Simulation summary

## monoclinic Li2ThGeSe2S2 in P2/m
revTPSS results
remark: doubtful: it includes the strain energy of another functional's geometry
ΔH_mix relative to Li2ThGeSe4 (P2/m) and Li2ThGeS4 (P2/m): 27.70 meV per atom

## monoclinic Li2ThGeSe3S in Pm
revTPSS results
remark: doubtful: it includes the strain energy of another functional's geometry
ΔH_mix relative to Li2ThGeSe4 (P2/m) and Li2ThGeS4 (P2/m): -6.289 meV per atom